First-principles data

Ga₃IrBa(110) surface [#63], slab: large | RPBE | adsorption energy of H by RPBE: -0.249 eV | adsorption energy of CO by RPBE: -1.24 eV | adsorption energy of H less that of CO by RPBE: 0.99 eV
LuBi2O4Cl [P4/mmm] | r2SCAN+D4 | density: 8.86 g/cm³ | energy above competing phases: -60 meV/atom
Al₂Pd₅Y(114) surface [#139] | r2SCAN | surface energy: 1.6 J/m2
Fe3Al [Fm-3m] | r2SCAN | largest atomic moment: 2.64 μB | magnetisation: 1.79 T | size of the spin polarisation at Fermi level: 70 % | lead of parallel spins over the best other order: 120 meV per magnetic atom; vs measured: ordered moment = 1.46 μB (D03, for Fe, 298 K, A site, neutron diffraction), saturation magnetisation = 1.1 T (293 K)
WScO₄ [#2] | r2SCAN+U | energy of formation: -2.9 eV/atom
Y₅Si₄(121) surface [#62] | r2SCAN | surface energy: 1.3 J/m2
AlPd₂Y(101̄2) surface [#194] | r2SCAN | surface energy: 1.4 J/m2
Sc₄PSe₃ [#65] | r2SCAN | density: 4.64 g/cm³ | energy above competing phases: 7 meV/atom | cohesive energy: 5.23 eV/atom | states at Fermi level: 0.47 per eV per atom
PbSO3 [P21/m] | HSE06 | calculated band gap: 4.4 eV
orthorhombic CaHfO3 [Pnma] | PBEsol | volume: 13 Å³/atom
SnHg₃Mg₄(104) surface [#123] | r2SCAN | surface energy: 0.5 J/m2
ordered In₀.₇₅Ga₀.₂₅P [#215] | r2SCAN | density: 4.60 g/cm³ | energy above competing phases: 19 meV/atom | cohesive energy: 3.34 eV/atom